compound; case; functional; remark; stable charge q for EV ≤ EF ≤ EC of Si [e]
substitutional P on the Si site near the Si(001) surface covered with Si4O5N2; distance from interface 1 into the Si: 1.0 Å; DFT-r2SCAN; "one site in one model; shallow levels aren't counted"; 1
oxygen vacancy near the SiO2/Si(111) interface; interface 1, depth 4.5 Å into a-SiO2, 2 silicon neighbors; DFT-r2SCAN; "one site in one model; shallow levels aren't counted"; 0.00
interstitial O near the interface of Hf0.5Zr0.5O2/SiO2 on Si(001); 3.2 Å into the amorphous Hf0.5Zr0.5O2 from interface 3, the second interface of SiO2 with Hf0.5Zr0.5O2, bonded to 1 Hf + 2 Zr at charge -2; HISS; "one site in one model; shallow levels aren't counted"; -2